First-principles data

According to r2SCAN+rVV10 with HSE06 band edges, the CuInSe2(110)/InP(110) heterojunction has a valence offset (film less substrate) of 0.23 eV.

According to r2SCAN+rVV10, I4/mmm Sr3Ti2O7(001) on P21/c ZnAs2(100) has a work of separation of 0.62 J/m², a shortest distance across of 2.03 Å and an interface dipole of -2.58 eV.

According to r2SCAN+rVV10, PbSe(100) covered by PtS(101) has a work of separation of 0.75 J/m², a shortest distance across of 2.52 Å and an interface dipole of 0.93 eV.

At the r2SCAN with HSE06 band edges level, GaAs(110) with a V3Ir overlayer (remark: this method failed its lab check) shows an electron barrier of 0.63 eV and a hole barrier of 0.59 eV.

At the DFT-r2SCAN level, Y3Si5 on Si(110), with segregated As shows an interface energy of 0.77 J/m².

At the HSE06 + spin-orbit coupling level, AlAs0.6875P0.3125/GaAs0.875P0.125 on GaAs(001) shows an electron barrier from the first layer into the second of 0.126 eV, a hole barrier from the first layer into the second of -0.655 eV, a calculated first layer's gap of 1.930 eV and a calculated second layer's gap of 1.401 eV.

According to DFT-r2SCAN, substitutional Mg on the Ga site at the Pt(110)/β-Ga2O3(100) interface (2D concentration of 1.89×10¹⁴ atoms per cm²) (remark: the reference site may not be converged; a lone dopant may differ; an idealized interface; this method failed its lab check on Si and Ge) has a segregation energy (from the interior of β-Ga2O3) of -1.41 eV.

At the r2SCAN with hybrid band edges level, a-B0.9Ga0.1O1.5 on a GaN substrate (remark: a learned potential made the glass) shows a hole barrier of 2.014 eV.

According to DFT-r2SCAN, Mo3Si on AlP(110) has an interface energy of 1.55 J/m².

At the r2SCAN+rVV10 level, P63/mcm Hf5Al3N(10-10) on Fddd Sc2Te3(001) shows a shortest distance across of 2.76 Å and an interface dipole of 0.20 eV.

According to r2SCAN+rVV10, I4/mcm V5Si3(100) on I-43d Cu15Si4(100) has a work of separation of 3.96 J/m², a shortest distance across of 2.23 Å and a contact potential of -0.97 eV.

At the r2SCAN with HSE06 band edges level, 4H-SiC(0001) with a LaZn4 overlayer (remark: this method failed its lab check) shows an electron barrier of 1.19 eV and a hole barrier of 1.94 eV.